Calculations on YbIF in P-62m, hexagonal with r2SCAN+rVV10 yield a mean Bader basin volume (Yb) of 19.8 Å³, a mean Bader basin volume (I) of 54.9 Å³ and a mean Bader basin volume (F) of 18.6 Å³.

Calculations on SnCu3P7 in P21/m, monoclinic with r2SCAN yield a mean Bader basin volume (Cu) of 14.7 Å³, a mean Bader basin volume (Sn) of 20.5 Å³ and a mean Bader basin volume (P) of 18.5 Å³.

Calculations on Ga13Sn3 in Amm2 with r2SCAN yield a mean Bader basin volume (Ga) of 19.1 Å³ and a mean Bader basin volume (Sn) of 25.5 Å³.

Calculations on IrLiRb2F6 in Fm-3m, cubic with r2SCAN yield a mean Bader basin volume (Rb) of 21.7 Å³, a mean Bader basin volume (Li) of 3.2 Å³, a mean Bader basin volume (Ir) of 13.3 Å³ and a mean Bader basin volume (F) of 13.4 Å³.

Calculations on (NH4)4P4S8·2H2O in Pbam, orthorhombic with r2SCAN+rVV10 yield a mean Bader basin volume (N) of 15.4 Å³, a mean Bader basin volume (H) of 2.9 Å³, a mean Bader basin volume (P) of 13.3 Å³, a mean Bader basin volume (O) of 20.5 Å³ and a mean Bader basin volume (S) of 33.6 Å³.

Calculations on RhNi2Mn3P3 in Amm2, orthorhombic with r2SCAN yield a mean Bader basin volume (Mn) of 10.1 Å³, a mean Bader basin volume (Ni) of 10.8 Å³, a mean Bader basin volume (Rh) of 15.1 Å³ and a mean Bader basin volume (P) of 15.0 Å³.

Calculations on CoTaSi in Pnma, orthorhombic with r2SCAN yield a mean Bader basin volume (Ta) of 13.4 Å³, a mean Bader basin volume (Co) of 12.2 Å³ and a mean Bader basin volume (Si) of 13.4 Å³.

Calculations on InTlBrCl in R3m, rhombohedral with r2SCAN+rVV10 yield a mean Bader basin volume (Tl) of 32.5 Å³, a mean Bader basin volume (In) of 30.3 Å³, a mean Bader basin volume (Br) of 37.4 Å³ and a mean Bader basin volume (Cl) of 32.7 Å³.

With r2SCAN+rVV10, we obtain for TlKGe2Cl6 in C2/c, monoclinic a mean Bader basin volume (K) of 20.6 Å³, a mean Bader basin volume (Tl) of 33.8 Å³, a mean Bader basin volume (Ge) of 22.7 Å³ and a mean Bader basin volume (Cl) of 31.1 Å³.

With r2SCAN, we obtain for Os2B3 in P63/mmc, hexagonal a mean Bader basin volume (Os) of 14.0 Å³ and a mean Bader basin volume (B) of 6.6 Å³.

With r2SCAN, we obtain for Ga2MgY in P4/mmm, tetragonal a mean Bader basin volume (Y) of 16.6 Å³, a mean Bader basin volume (Mg) of 7.5 Å³ and a mean Bader basin volume (Ga) of 28.5 Å³.

Calculations on VAgTlI6 in C2, monoclinic with r2SCAN+U+rVV10 yield a mean Bader basin volume (Tl) of 31.7 Å³, a mean Bader basin volume (Ag) of 19.6 Å³, a mean Bader basin volume (V) of 11.8 Å³ and a mean Bader basin volume (I) of 45.5 Å³.

With r2SCAN, we obtain for ZnMg2Tl3F9 in P-3m1, trigonal a mean Bader basin volume (Tl) of 23.5 Å³, a mean Bader basin volume (Mg) of 4.7 Å³, a mean Bader basin volume (Zn) of 8.6 Å³ and a mean Bader basin volume (F) of 13.0 Å³.

With r2SCAN, we obtain for Zn2ScSi in P4/mmm, tetragonal a mean Bader basin volume (Sc) of 10.7 Å³, a mean Bader basin volume (Zn) of 15.6 Å³ and a mean Bader basin volume (Si) of 20.8 Å³.

With r2SCAN+rVV10, we obtain for claudetite I (diarsenic trioxide) a mean Bader basin volume (As) of 16.7 Å³ and a mean Bader basin volume (O) of 14.4 Å³.

With r2SCAN, we obtain for Cd3Ag3Y2 in R3m, rhombohedral a mean Bader basin volume (Y) of 15.9 Å³, a mean Bader basin volume (Ag) of 23.6 Å³ and a mean Bader basin volume (Cd) of 22.5 Å³.

Calculations on CdSrAsH in P63mc, hexagonal with r2SCAN yield a mean Bader basin volume (Sr) of 20.0 Å³, a mean Bader basin volume (Cd) of 23.3 Å³, a mean Bader basin volume (As) of 34.4 Å³ and a mean Bader basin volume (H) of 11.1 Å³.

Calculations on RbCsCl6 in P2/m, monoclinic with r2SCAN+rVV10 yield a mean Bader basin volume (Cs) of 35.1 Å³, a mean Bader basin volume (Rb) of 27.9 Å³ and a mean Bader basin volume (Cl) of 28.5 Å³.

Calculations on Ga3ZnY3Ge2 in P-62m, hexagonal with r2SCAN yield a mean Bader basin volume (Y) of 16.2 Å³, a mean Bader basin volume (Zn) of 17.1 Å³, a mean Bader basin volume (Ga) of 20.5 Å³ and a mean Bader basin volume (Ge) of 26.3 Å³.

With r2SCAN, we obtain for Sc2Y5La in Pbam, orthorhombic a mean Bader basin volume (La) of 39.4 Å³, a mean Bader basin volume (Y) of 30.5 Å³ and a mean Bader basin volume (Sc) of 30.3 Å³.

Calculations on TiMgRb2S4 in I-4, tetragonal with r2SCAN+rVV10 yield a mean Bader basin volume (Rb) of 29.1 Å³, a mean Bader basin volume (Mg) of 6.5 Å³, a mean Bader basin volume (Ti) of 10.3 Å³ and a mean Bader basin volume (S) of 38.2 Å³.

With r2SCAN+U, we obtain for TiCu3F8 in P1, triclinic a mean Bader basin volume (Cu) of 12.7 Å³, a mean Bader basin volume (Ti) of 6.5 Å³ and a mean Bader basin volume (F) of 13.7 Å³.

With r2SCAN, we obtain for Pt12Pd3Cr in P4/mmm, tetragonal a mean Bader basin volume (Cr) of 9.2 Å³, a mean Bader basin volume (Pd) of 13.5 Å³ and a mean Bader basin volume (Pt) of 15.9 Å³.

With r2SCAN+rVV10, we obtain for C3H12BiCl3N6S3 in Cc, monoclinic a mean Bader basin volume (Bi) of 21.5 Å³, a mean Bader basin volume (C) of 6.1 Å³, a mean Bader basin volume (N) of 16.1 Å³, a mean Bader basin volume (H) of 3.2 Å³, a mean Bader basin volume (S) of 29.6 Å³ and a mean Bader basin volume (Cl) of 33.2 Å³.

With r2SCAN+rVV10, we obtain for N in R-3c a mean Bader basin volume (N) of 19.5 Å³.

Calculations on In2Ra3O6 in I4/mmm, tetragonal with r2SCAN yield a mean Bader basin volume (Ra) of 27.4 Å³, a mean Bader basin volume (In) of 13.7 Å³ and a mean Bader basin volume (O) of 15.5 Å³.

With r2SCAN, we obtain for HfKRb2OF5 in I4mm, tetragonal a mean Bader basin volume (Rb) of 28.0 Å³, a mean Bader basin volume (K) of 17.9 Å³, a mean Bader basin volume (Hf) of 10.1 Å³, a mean Bader basin volume (O) of 20.3 Å³ and a mean Bader basin volume (F) of 17.1 Å³.

Calculations on Pt2La7Te2 in Imm2, orthorhombic with r2SCAN yield a mean Bader basin volume (La) of 28.5 Å³, a mean Bader basin volume (Pt) of 35.9 Å³ and a mean Bader basin volume (Te) of 41.6 Å³.

With r2SCAN, we obtain for LaMn2Ir3 in P6/mmm a mean Bader basin volume (La) of 20.2 Å³, a mean Bader basin volume (Mn) of 11.1 Å³ and a mean Bader basin volume (Ir) of 20.9 Å³.

Calculations on C9H13N3O in P-1, triclinic with r2SCAN+rVV10 yield a mean Bader basin volume (C) of 9.7 Å³, a mean Bader basin volume (H) of 5.5 Å³, a mean Bader basin volume (O) of 16.5 Å³ and a mean Bader basin volume (N) of 13.0 Å³.

With r2SCAN, we obtain for Zn4CuFe in Cmmm, orthorhombic a mean Bader basin volume (Fe) of 12.3 Å³, a mean Bader basin volume (Cu) of 12.8 Å³ and a mean Bader basin volume (Zn) of 13.3 Å³.

Calculations on C16H14N2O in P21/m with r2SCAN+rVV10 yield a mean Bader basin volume (C) of 9.9 Å³, a mean Bader basin volume (H) of 6.7 Å³, a mean Bader basin volume (O) of 17.2 Å³ and a mean Bader basin volume (N) of 13.7 Å³.